Computed values

harmonic transition-state theory on optB88-vdW//rev-vdW-DF2 predicts that Al(CH3)F2(a) → Al(CH3)F(a) + F(a) on RuAl(110)-Al/Ru (remark: the same calculation in rev-vdW-DF2 missed its lab check on barriers) has a decadic logarithm of the forward rate coefficient in s⁻¹ at 200 °C of 7.8, a decadic logarithm of the forward rate coefficient in s⁻¹ at 300 °C of 8.9, a decadic logarithm of the forward rate coefficient in s⁻¹ at 400 °C of 9.5, a log₁₀(k_−1/s⁻¹), reverse step, per site with θ = 1 for each reacting adsorbate, T = 300 °C of 13.0 and a log10 of the probability of reaction per surface impingement from the gas at 300 °C of 0.0.
TASK on r2SCAN+rVV10 geometries predicts that a shorted capacitor of wurtzite Al0.67Sc0.33N (0001) on Pt(111) and under Nb-ended NbN(111) (8 cation planes thick, ordered alloy with zigzag chains of the rarer cation, fcc Pt and rock-salt NbN strained to fit the film, abrupt single-domain model) (remark: not checked against measurements; the top electrode is strained by up to 5.0%; a band edge is near the Fermi level in r2SCAN+rVV10, so carriers may spill into the film) has a change in mean electron barrier of both interfaces on polarization reversal (P_up − P_down) of -0.85 eV.
transition-state theory on HSE06-D3(BJ)//r2SCAN+rVV10 predicts that the reaction H* + H* → H2(g) (recombinative desorption) at two bonded surface atoms (Ga-H and As-H) on otherwise uncovered (110) surface of In0.5Ga0.5As (1.46 nm² cell) (remark: r2SCAN+rVV10 missed its lab check on barriers; a higher saddle may lie on the way; one random arrangement of the alloy) has a log10 k (k in s⁻¹) at 400 °C of 3.2, a log10 k (k in s⁻¹) at 550 °C of 5.0 and a log10 k (k in s⁻¹) at 700 °C of 6.3.
HSE06 hybrid DFT predicts that Si on Hf's site next to a vacancy of O in HfO2 in Pca21 (charge -1, spin 1/2, on the O site with 3 Hf at a mean 2.10 Å, about C1 symmetry, nucleus: Si with 2 O at 1.74 to 1.75 Å, part of the defect and with the most spin) (remark: the electron may be partly the host's own) has a spin density integrated over the atom's Voronoi cell of 0.494 electrons, a s-orbital spin population in the atom's PAW sphere of 0.077 electrons, a p-orbital spin population in the atom's PAW sphere of 0.163 electrons and a d-projected spin magnetization within the atom's PAW sphere of 0.003 electrons.
RPBE//r2SCAN+rVV10 predicts that the reaction Y-O-H* + ZnEt2 → Y-O-ZnEt* + C2H6 (next cycle's ligand exchange; following O-H* + YCp3 → O-Y(C5H5)2* + CpH and then O-Y(C5H5)2* + H2O → O-Y(C5H5)(OH)* + CpH and then O-Y(C5H5)(OH)* + H2O → O-Y(OH)2* + CpH; the grafted Y is bonded to three O and one OH of the surface) on α-cristobalite SiO2(101) surface with 4.9 single silanol groups/nm² (1.63 nm² cell) (remark: r2SCAN+rVV10 missed its lab check on barriers; a surface group had already gained or lost an atom, unlike in the equation; the reference surface relaxed to a lower form; the starting fragment isn't quite the equation's) has a ΔE‡ relative to the adsorbed reactants of 1.02 eV, an energy of the activated complex with the isolated reactants taken as zero of 1.29 eV, a reverse barrier from the adsorbed products of 1.76 eV and an overall energy barrier including desorption (largest rise from any state to a subsequent one) of 1.29 eV.
r2SCAN meta-GGA gives ZnO:Pb (P63mc, [Pb] = 1.2×10²¹ cm⁻³, 2.78% of Zn sites) (periodic array of neutral dopants, at the undoped r2SCAN lattice) (remark: not checked against measurements) an average linear lattice strain if the cell were allowed to relax of 0.514 %, a fractional change in the c lattice constant if the supercell were relaxed of 0.684 %, a linear strain transverse to c on releasing the cell constraint of 0.428 %, a dopant lattice expansion coefficient β = (Δa/a)/N of 4.37 Å3 and a calculated band gap change due to dopant-induced lattice strain alone of -0.026 eV.
ωB97M-V/SMD//B3LYP-D4 gives the aqueous cleavage of the Si-Ge bond of Si(OH)3-GeH3 (a cluster model of SiGe) by HF with H3O⁺ (3 further explicit waters, etchant at 1 mol/L, its parts already together, associative path) (remark: this method missed its lab check) an electronic energy change from the isolated reactants to the product complex of -163.9 kJ/mol.
HSE06 hybrid DFT predicts that a Ga dangling bond (backed by three N) with Mg in place of the Ga near the interface of SiO2 on the polar faces of Al0.25Ga0.75N (0.6 Å into the Al0.25Ga0.75N from interface 1, the metal face, (0001), of Al0.25Ga0.75N against SiO2) (remark: one site in one model; shallow levels aren't counted) has a stable charge state across the Al0.25Ga0.75N band gap of 0.00 e.
r2SCAN meta-GGA predicts that Be_Si-F_C in 4H-CSi in P6_3mc (4H polytype, charge -1, on the C site with 4 Si at 1.89 Å and the Si site with 4 C at 1.89 to 1.90 Å, atom: Si with 1 F at 1.67 Å and 3 C at 1.83 to 1.86 Å, 1.7 Å from the defect) has a ground-state Bader charge of Si of 2.85 e and a change in Si Bader charge relative to the perfect crystal of 0.11 e.
r2SCAN+rVV10 gives the etch step (*Si)2(*SiH)Si(NH2) + HCl(g) → (*Si)2(*SiH)SiCl + NH3(g) (HCl replacing NH2) on Si(100)-(2×1) surface with one NH2 and one H per dimer (all NH2 on the same side of the dimer row) (1.18 nm² cell) (remark: this method missed its lab check on barriers; a higher saddle may lie on the way; a proton is already shared or passed in the adsorbed state; the saddle covers only a later part of the step) a reaction barrier measured from the adsorbed initial state of 0.41 eV.
r2SCAN meta-GGA predicts that N_O-V_O in zircon-type HfO4Si (charge +3) (remark: such values missed their lab check) has an initial-state O 1s BE shift vs. pristine bulk (one atom, 1.8 Å from defect center) of 3.33 eV, an initial-state O 1s BE shift vs. pristine bulk (one atom, 2.6 Å from defect center) of 0.83 eV, an initial-state O 1s BE shift vs. pristine bulk (one atom, 2.7 Å from defect center) of 0.86 eV, an initial-state O 1s BE shift vs. pristine bulk (one atom, 2.8 Å from defect center) of 1.07 eV, an initial-state Si 2p BE shift vs. pristine bulk (one atom, 2.9 Å from defect center) of 1.06 eV and an initial-state O 1s BE shift vs. pristine bulk (one atom, 3.0 Å from defect center) of 1.30 eV.
harmonic transition-state theory on RPBE//rev-vdW-DF2 gives the loss of one H atom from adsorbed CH3OH to the Ru(10-15) surface, leaving CH3O* and H*, at a CO precoverage of 8.9 per nm² (1.35 nm² cell) (remark: the layer rearranges into a higher form than its reference, and a lower one may exist; the search may have missed a lower arrangement of the layer; any barrier to entering the layer is left out) a log10 of the reactive uptake coefficient at 300 °C, excluding site blocking by the layer of -10.8.
r2SCAN meta-GGA gives a Zn atom (neighbours O at 1.93, 2.11, 2.14 and 2.48 Å; H at 1.64 Å; nearest metal Ga at 2.82 Å; 1.64 Å from the defect) at an O vacancy holding two H (charge 0; as two H on metals; the missing O was bonded to 3 In and 1 Zn; nearest metals Zn at 2.3 Å, In at 2.3 Å, In at 2.4 Å, In at 2.5 Å and In at 3.0 Å) in amorphous In-Ga-Zn-O (In:Ga:Zn = 1:3:6) (remark: such values missed their lab check; a learned potential made the glass) a nuclear quadrupole coupling constant C_Q of ⁶⁷Zn of 39.9 MHz and an asymmetry parameter of the nuclear quadrupole interaction of 0.73.
PBEsol ΔSCF on r2SCAN geometries gives an N atom (bonded to 6 Ta at 2.17 to 2.29 Å; bonded to the added Ta; in the electrode's outer plane) at Ta on Al's site (2.4 Å into the amorphous Al2O3 from the electrode's outer plane) in a stack of TaN(001)/a-Al2O3/TaN(001) stack with 4.8 extra O atoms per nm² (remark: atoms' shifts narrowly missed their lab check; one small model of the interface; the stack has a lower, rebuilt form) a Fermi-level-referenced N 1s binding energy (calibrated with one measured line) of 398.17 eV, a N 1s XPS chemical shift from the mean line of the electrode interior in the defect-free stack of -0.26 eV, a N 1s initial-state shift with respect to the average binding energy in the electrode interior of the defect-free stack of -0.26 eV and a final-state contribution to the N 1s core-level shift relative to the mean line inside the electrode without the defect of 0.00 eV.
HSE06 on r2SCAN geometries gives an H atom (neighbours In at 1.88 Å (which has 5 O), In at 1.95 Å (4 O); nearest O at 2.84 and 2.85 Å) at an O vacancy holding one H (charge +1; as H on metal; the missing O was bonded to 2 In and 1 Ga; nearest metals In at 1.9 Å, In at 2.1 Å, Ga at 2.8 Å, Zn at 3.3 Å and Ga at 3.4 Å) in amorphous In-Ga-Zn-O (In:Ga:Zn = 1:3:2) (remark: such values missed their lab check, which had only other elements; a learned potential made the glass) a ²H QCC (C_Q) of 0.067 MHz and an asymmetry parameter of the nuclear quadrupole interaction of 0.15.
ωB97M-V/SMD//B3LYP-D4 gives aqueous Si-N bond scission in Si(NH2)(OH)2-N(SiH3)2 (a cluster representing silicon nitride) by HF in the presence of H3O⁺ (3 further explicit waters, etchant at 1 mol/L, its parts already together, associative path) (remark: this method missed its lab check) a G(reactant complex) − G(separated reactants) at 25 °C of -19.1 kJ/mol.
r2SCAN+rVV10 predicts that the ligand transfer F* + Zn(CH3)2 → CH3* + ZnF(CH3), which hands CH3 to a top In atom (originally bonded to 3 O and 3 F) on F-covered bixbyite In2O3(111) with 3.4 F atoms per nm² (1.78 nm² cell) (remark: this method missed its lab check on barriers; a higher saddle may lie on the way; the barrier may be largely the molecule's release from another site; the reagent may bind far more strongly at the surface's O) has a reaction barrier with respect to the adsorbed reactant of 1.13 eV and an overall barrier including desorption (largest rise from any state to a later one) of 1.86 eV.
r2SCAN+rVV10 gives an individual Mo adatom at the Re(0001) B-step with triangular microfacets (remark: this method missed its lab check on metal adatoms) an adatom adsorption energy at the lower step edge, referenced to the isolated atom (negative if bound) of -5.581 eV.
r2SCAN meta-GGA gives fluorine substituting for oxygen in amorphous InGaZnO4 with a low density of 5.24 g/cm³ (at an O site originally bonded to Zn at 2.02 Å, Zn at 2.04 Å, In at 2.22 Å, In at 2.23 Å) (remark: a learned potential made the glass; not checked against measurements; one site in one model) a Fermi level, counted upwards from the conduction band minimum, at which the ion takes two electrons and parts into a neutral O vacancy and a distant ion (charge +1) of 0.82 eV.
r2SCAN+rVV10 gives S2W in P6_3/mmc (2H polytype, in shear on (0001) along [1-100], other stresses relaxed) (remark: not checked against measurements) an engineering shear strain γ at the ideal shear strength of 5.2 %.
transition-state theory on rev-vdW-DF2//r2SCAN+rVV10 predicts that the etch step (*N)2(*NH)Si(NH2) + HCl(g) + H2O(g) → (*N)2(*NH)SiCl + H2O(g) + NH3(g) (HCl replacing NH2, with H2O as the proton's relay) on NH2/NH-terminated β-Si3N4(0001) (6.0 and 6.0 nm⁻², respectively) (1.50 nm² cell) (remark: r2SCAN+rVV10 missed its lab check on barriers; a higher saddle may lie on the way; the saddle covers only a later part of the step) has a log10 of the surface reaction rate constant in s⁻¹ at 25 °C, from the adsorbed state of -19.3, a log10 of the surface reaction rate constant in s⁻¹ at 250 °C, from the adsorbed state of -5.1 and a log10 of the surface reaction rate constant in s⁻¹ at 600 °C, from the adsorbed state of 2.6.
RPBE//r2SCAN+rVV10 predicts that the reaction RuO4 → RuO3* + O* (dissociative adsorption) on unpassivated TiN(100) surface (1.16 nm² cell) (remark: r2SCAN+rVV10 missed its lab check on barriers; a higher saddle may lie on the way; other bonds change too; the saddle covers only a later part of the step; the saddle covers only part of the step) has a backward reaction barrier of 1.15 eV.
optB86b-vdW on r2SCAN geometries predicts that vacancy-assisted Rh migration in CW in P-6m2 (on C's site, paired with a vacancy of C, rich limits set by the pure elements or spontaneous vacancies, ignoring other compounds) (remark: the same calculation in r2SCAN missed its lab check; an upper bound; diffusion in real samples may be far faster) has an activation energy of diffusion with equilibrium vacancies, W-rich of 4.67 eV and an activation energy of diffusion with equilibrium vacancies, C-rich of 5.16 eV.
LC-ωPBE-D3(BJ)/SMD//B3LYP-D4 predicts that Ge-Ge bond oxidation by ClO⁻ in water (Ge cluster model GeH(GeH3)2-GeH3) (3 further explicit waters, etchant at 1 mol/L, one-step oxidation) (remark: this method missed its lab check) has a G(reactant complex) − G(separated reactants) at 25 °C of 25.9 kJ/mol, a Gibbs energy of the transition state relative to the separated reactants (2 Ge-O bonds form, Ge-Ge breaks and O-Cl breaks, 25 °C) of 150.4 kJ/mol and a Gibbs free energy of the product complex relative to the separated reactants at 25 °C of -289.3 kJ/mol.